DFT results

## Hg1 Pb4 S5 (I$\bar{4}$m2)
DFT (LDA) results
CBM effective mass: 0.58 m0

## Co7 Ge6 Zr4 (Im$\bar{3}$m), -0.5% uniaxial strain along [001]
MACE-MPA-0 (machine-learned potential) results
strain energy per atom: 0.236 meV per atom
stress along the uniaxial loading direction (positive for tension): -1.052 GPa